First-principles data

When Al on Y's site next to Ge on Y's site in cubic Y2O3 in Ia-3 (charge 0, spin 1/2, on the Y site with 6 O at a mean 2.28 Å and the Y site with 6 O at a mean 2.28 Å, about C1 symmetry, nucleus: O with 1 Ge at 1.89 Å and 3 Y at 2.37 to 2.47 Å, 1.89 Å from the atom with the most spin) is calculated with r2SCAN on HSE06 geometries (remark: this charge is never the stable one), the quadrupole coupling eQVzz/h of ¹⁷O is -4.89 MHz and the net spin on the atom (in its Voronoi cell) is 0.103 electrons.
We ran r2SCAN on HSE06 geometries on the (La(Al) + Zr(Al)) complex in alpha-alumina in R-3c, rhombohedral (charge 0, spin 1/2, about C3 symmetry, nucleus: O with 4 Al at 1.85 to 1.99 Å, 3.47 Å from the atom with the most spin, mean of 3 alike) and found that its quadrupole coupling eQVzz/h of ¹⁷O is 2.13 MHz and its net spin on the atom (in its Voronoi cell) is 0.006 electrons.
When Os on Zr's site in monoclinic ZrO2 in P21/c (charge -3, spin 1/2, about C1 symmetry, nucleus: O with 1 Os at 2.01 Å and 3 Zr at 2.09 to 2.24 Å, 2.01 Å from the atom with the most spin) is calculated with DD-PBE0 on HSE06 geometries (remark: this charge is never the stable one; the sign means little, as η is near 1), the quadrupole coupling eQVzz/h of ¹⁷O is 1.82 MHz.
We ran r2SCAN on HSE06 geometries on the (Ca(Hf) + N(O)) complex in monoclinic hafnium oxide (charge -2, spin 1/2, on the O site with 4 Hf at a mean 2.20 Å, about C1 symmetry, nucleus: O with 4 Hf at 2.11 to 2.30 Å, 2.6 Å from the atom with the most spin) (remark: the sign means little, as η is near 1) and found that its quadrupole coupling eQVzz/h of ¹⁷O is -0.79 MHz.
We ran r2SCAN on HSE06 geometries on the (Ca(Ga) + Fe(Ga)) complex in β-gallium oxide in C2/m, monoclinic (charge -1, spin 5/2, on the Ga site with 6 O at a mean 2.00 Å and the Ga site with 6 O at a mean 2.00 Å, about C1 symmetry, nucleus: O with 2 Ga at 1.83 to 1.85 Å and 1 Fe at 1.99 Å, 1.99 Å from the atom with the most spin) and found that its quadrupole coupling eQVzz/h of ¹⁷O is 5.85 MHz and its net spin on the atom (in its Voronoi cell) is 0.108 electrons.
We ran r2SCAN on HSE06 geometries on the Mn(Hf) defect in HfZrO4 (HZO) in Pc, monoclinic (polar orthorhombic phase, Hf and Zr in alternate (001) planes, charge -2, spin 5/2, about C1 symmetry, nucleus: O with 1 Hf at 2.08 Å, 2 Zr at 2.11 to 2.20 Å and 1 Mn at 2.34 Å, 2.34 Å from the atom with the most spin) and found that its quadrupole coupling eQVzz/h of ¹⁷O is 1.23 MHz and its net spin on the atom (in its Voronoi cell) is 0.037 electrons.
When the W(Sn) defect in rutile tin dioxide in P4_2/mnm, tetragonal (charge +1, spin 1/2, about D2h symmetry, nucleus: O with 3 Sn at 2.05 to 2.06 Å, 4.98 Å from the atom with the most spin, mean of 4 alike) is calculated with PBEsol on HSE06 geometries (remark: sensitive to the k-mesh), the quadrupole coupling eQVzz/h of ¹⁷O is 6.51 MHz and the net spin on the atom (in its Voronoi cell) is 0.005 electrons.
When the (N(O) + N(O)) complex in zircon-type hafnium silicate (charge -1, spin 1/2, about C1 symmetry, nucleus: O with 1 Si at 1.63 Å and 2 Hf at 2.12 to 2.25 Å, 2.81 Å from the atom with the most spin) is calculated with PBEsol on HSE06 geometries (remark: this charge is never the stable one; the sign means little, as η is near 1), the quadrupole coupling eQVzz/h of ¹⁷O is -2.38 MHz.
When Ir on Ge's site in rutile GeO2 in P42/mnm (charge +1, spin 1, about D2h symmetry, nucleus: O with 3 Ge at 1.88 to 1.92 Å, 3.46 Å from the atom with the most spin, mean of 4 alike) is calculated with r2SCAN on HSE06 geometries, the quadrupole coupling eQVzz/h of ¹⁷O is 7.89 MHz and the net spin on the atom (in its Voronoi cell) is 0.006 electrons.
When Mo on Ti's site in rutile TiO2 in P42/mnm (charge 0, spin 1, about C2h symmetry, nucleus: O with 2 Ti at 1.89 to 1.95 Å and 1 Mo at 2.05 Å, 2.05 Å from the atom with the most spin, mean of 2 alike) is calculated with HSE06 (remark: the sign means little, as η is near 1), the quadrupole coupling eQVzz/h of ¹⁷O is 2.16 MHz and the field-gradient asymmetry η is 0.95.
We ran r2SCAN on HSE06 geometries on the (Al(Si) + Na(i)) complex in alpha-quartz silica in P3_221, trigonal (charge +1, spin 1/2, about C1 symmetry, nucleus: O with 1 Si at 1.61 Å and 1 Al at 1.72 Å, 2.52 Å from the atom with the most spin) (remark: HSE06, which gave the structure, may spread the hole too far) and found that its quadrupole coupling eQVzz/h of ¹⁷O is 4.65 MHz and its net spin on the atom (in its Voronoi cell) is 0.265 electrons.